HSE06 hybrid DFT predicts that Ag$_{2}$Ga$_{2}$SeTe$_{3}$ in C2, #5 has a calculated band gap of 1.26 eV. r2SCAN meta-GGA gives the (10$\bar{1}$3) surface plane of SnYZn in P6$_{3}$/mmc, #194 a surface energy of 1.16 J/m2.